## In4Ga2Al3Sb3As6 (Cm)
PBEsol results
Ga$_2$AlSbAs$_2$–In$_2$AlSbAs$_2$ mixing energy (P3m1 endmembers as reference): 2.174 meV per atom